Task: estimate the rev-vdW-DF2 result for Ir substituting for one Si atom in the outermost atomic layer of Si-terminated CoSi2(111) (Ir displaced from the lattice site after relaxation).
Answer: Ir z-coordinate relative to the top atoms of the clean slab (positive towards vacuum) -2.11 Å, Ir displacement from the ideal lattice site 2.11 Å, nearest-neighbor Ir–Si distance 2.46 Å, nearest-neighbor Ir–Co distance 2.60 Å, partial charge on Ir from Bader analysis -1.17 e and largest shift in a host atom's position 0.43 Å